Q: What does r²SCAN give for magnesium dititanate (MgTi2O5) [P21]?
A: The C11 is 287 GPa, the C12 is 91.1 GPa, the C13 is 159 GPa, the C22 is 269 GPa, the C23 is 111 GPa and the C33 is 302 GPa.

Task: estimate the r²SCAN result for SrY3S4 [Cmmm] (remark: metallic, and in good metals electrons carry most of the heat).
Answer: bulk modulus divided by modulus of rigidity 1.64, longitudinal acoustic velocity 5.90 km/s, transverse sound velocity 3.42 km/s, average sound velocity 3.79 km/s, Debye temperature θD 401 K and glass limit of κ_lat 0.89 W m⁻¹ K⁻¹

Q: What does r²SCAN give for HfNiCuIn [F-43m]?
A: The unscreened Drude plasma frequency ħω_p is 3.88 eV, the lowest bulk plasmon energy is 13.66 eV, the interband transition threshold is 0.40 eV, the plasmonic quality factor −ε1/ε2 at 633 nm is 0.09, the αs (opaque sample) is 49 % and the light transmittance τv of a 10 nm layer is 37 %.

Task: estimate the r²SCAN result for Mg2Pd4InSn [R-3m].
Answer: width of the hyperbolic frequency range 0.00 eV and avg. Im ε_inter for λ from 800 to 2500 nm 11

Q: What does r2SCAN+U+rVV10 give for cobalt(IV) oxide (CoO2) [Cm]?
A: The dNN(Co–O) is 1.86 angstrom.

Task: estimate the r²SCAN result for AgCu3S3 [R-3].
Answer: enthalpy of formation -0.18 eV/atom

Q: What does r²SCAN give for Ca6PdAg2 [Immm]?
A: The mean atoms-in-molecules (AIM) charge on Ca is 1.12 e, the mean atoms-in-molecules (AIM) charge on Pd is -2.58 e and the mean atoms-in-molecules (AIM) charge on Ag is -2.09 e.

Q: What does r2SCAN+rVV10 give for C10H8Br2CuI2N2 [C2/c]?
A: The E above hull is 301 meV per atom, the E_coh per atom is 4.62 eV/atom, the crystal density is 2.89 g/cm³ and the ΔEf with SOC is -0.005 eV/atom.